PBEsol run on InGa3AlSb5 in R3m, -1% biaxial strain in the (0001) plane finished: lowest optical phonon at the zone centre (negative if imaginary) = 28.25 cm⁻¹